Computed values

crystal & symmetry & system & functional & remark & result & experiment \\
\hline
AlCu & R-3m & Sn substituting for Al, 1 in 16 & PBEsol & - & substitutional energy 0.89 eV & - \\
hcp Ru & P63/mmc & (0001) surface, 6.4 Å film & PBE & - & work function 4.97 eV & work function = 5.52 eV (single crystal, (0001) face, photoemission) \\
tetragonal SrC2 & I4/mmm & - & r2SCAN+D3(BJ) & - & computed Eg (direct) 2.762 eV & - \\
lithium cadmium chloride (Li6CdCl8) & Fm-3m & - & PBEsol+D3(BJ) & - & CBM effective mass 0.42 m₀ & - \\
SnNiO2Cl2 & Pmm2 & - & rev-vdW-DF2 & doubtful: the gap is so narrow that the bands may be crossed or inverted & computed energy band gap 0.03 eV & - \\
(110) CsCl-type SiCo surface & - & film thickness 17.7 Å & r²SCAN & - & computed energy band gap 0.00 eV & - \\
rubidium silver hafnium telluride (RbAgHfTe3) & P21/m & (010) facet, film thickness 8.3 Å & PBE & - & valence band maximum below the vacuum level 4.61 eV & - \\
HfTa2Si6 & C222 & (001) surface, 19.9 Å film & WC & doubtful: it includes the strain energy of another functional's geometry & surface formation energy 2.63 J/m² & - \\
SnSSe & P3m1 & neutral Se vacancy (site 1 of 2), 24-atom cell & rev-vdW-DF2 & - & total magnetization of the cell 0.097 Bohr magnetons; maximum site-projected spin moment 0.014 Bohr magnetons & - \\
gray tin (Sn) & - & neutral v_Sn, 32 atoms per supercell & PBEsol & - & DOS near EF (about ±0.4 eV) 0.337 states/eV per atom & - \\
hafnium platinum sulfide (HfPtS4) & P2/m & two-dimensional crystal, 2 ML & rev-vdW-DF2 & - & valence band maximum below the vacuum level 6.19 eV & - \\
AgSrSeF & P4/nmm & - & PET-OMAD-S+D3(BJ) (machine-learned potential) & - & V/N 18.6 Å³/atom & - \\
(100) Al2Ga3As3Sb2 surface & I-4m2 & film thickness 8.4 Å & PBE & - & surface formation energy 0.52 J/m² & - \\
CdSiO3 & C2/m & (100) surface, 13.5 Å film & PBE & - & surface formation energy 0.08 J/m² & - \\
palladium selenide (PdSe2) & Pa-3 & - & PBE & - & DOS near EF (about ±0.4 eV) 0.564 states/eV per atom & - \\
Sn3S5Se & P3m1 & P substituting for S (site 1 of 5), 1 in 20 & PBE+D3(BJ) & - & substitutional energy 2.17 eV & - \\
gadolinium palladium phosphide (GdPd2P2) & I4/mmm & (100) facet, film thickness 8.2 Å & PBE+U & doubtful & DOS near EF (about ±0.2 eV) 0.449 states/eV per atom; spin polarization near the Fermi level 20.32 % & - \\
(0001) dhcp Pd surface & P63/mmc & film thickness 15.8 Å & r²SCAN & - & DOS near EF (about ±0.2 eV) 2.069 states/eV per atom & - \\
VTiP2S6 & C2 & two-dimensional crystal, 2 ML & LDA & doubtful & DOS near EF (about ±0.2 eV) 0.322 states/eV per atom; spin polarization near the Fermi level -97.23 %; maximum site-projected spin moment 2.094 Bohr magnetons & - \\
potassium yttrium fluoride (KYF4) & R-3m & (11-20) facet, film thickness 8.1 Å & r2SCAN+SOC & - & surface formation energy 0.47 J/m² & - \\
manganese antimonide (MnSb4) & P-1 & - & PBEsol & - & density 6.952 g/cm3; mean nearest-neighbour distance 2.574 Å; lattice parameter along the a axis 4.054 Å; length of lattice vector b 5.724 Å; unit-cell parameter c 6.269 Å; mean nearest-neighbour (NN) distance of manganese for a coordination number of 6 2.597 Å & - \\
(10-10) intermetallic PdCo2 surface & P-3m1 & film thickness 4.6 Å & MACE-MPA-0 (machine-learned potential) & - & surface formation energy 1.92 J/m² & - \\
monoclinic GaAlO3 & C2/m & (001) surface, 16.5 Å film & LDA & - & valence band maximum below the vacuum level 7.11 eV & - \\
(100) HfSiSe surface & P4/nmm & film thickness 5.4 Å & revTPSS & - & computed energy band gap 0.00 eV & - \\
barium thorium telluride (BaThTe4) & C2/m & S_Te (next to 1 Te), substituted fraction x = 1/24 & r²SCAN & - & DOS near EF (about ±0.4 eV) 0.107 states/eV per atom & - \\
(100) rutile-type SiO2 surface & - & film thickness 10.5 Å & WC & - & valence band maximum below the vacuum level 8.47 eV & SiO2 (amorphous): ionisation energy = 9.4 eV \\
In6Te3Se2S & Cm & - & HSE06 & - & computed Eg (direct) 0.701 eV & - \\
InGaPAs & R3m & Cd substituting for Ga, 25% Cd & PBE & - & lattice parameter along the a axis 4.175 Å; unit-cell parameter c 20.42 Å; average nearest-neighbor distance at the 4-coordinate dopant site 2.595 Å; change in average atomic volume 2.352 % & - \\
Sn2RbAsBr2 & P-6m2 & Cl_Br, substituted fraction x = 1/8 & SCAN & doubtful & computed largest gap near EF 0.206 eV & - \\
(100) intermetallic WMo2Ni2 surface & C2/m & film thickness 11.9 Å & PBE & - & mean nearest-neighbour distance 2.559 Å; separation of the film's two opposite outermost atomic planes 10.52 Å; shortest nearest-neighbor distance 2.522 Å & - \\
GaAl5P3As3 & Cm & - & PBEsol+D3 & doubtful & CBM effective mass 0.32 m₀ & - \\
(110) Si surface & - & d_slab = 15.4 Å, hydrogen termination & optB88-vdW & - & CBM depth below vacuum 3.89 eV & - \\